SrGa₁₂O₁₉ (P6₃mc) by DFT-r2SCAN -> modulus of rigidity 83 GPa, E-modulus 217 GPa
SrZnOTe (P63mc) by Boltzmann equation in r²SCAN -> ratio of coherence conductivity κ_c to total lattice thermal conductivity κ_L at 300 K (BTE with the r2SCAN functional) 1.25 %, lattice thermal conductivity anisotropy ratio κ_max/κ_min at 300 K (BTE, r2SCAN) 2.55, smallest principal value of the lattice thermal conductivity tensor at 300 K from the Boltzmann transport equation with r²SCAN 2.31 W/mK, r2SCAN average phonon linewidth-to-frequency ratio at 300 K 1.5 %, orientation-averaged phonon thermal conductivity at 300 K from r²SCAN Boltzmann transport calculations 4.69 W/mK
LaScS₃ (Pnma) by DD-r²SCANH with spin-orbit coupling -> calculated energy band gap 2.98 eV
ScO (Pmmn) by linear response in r²SCAN -> λ 0.21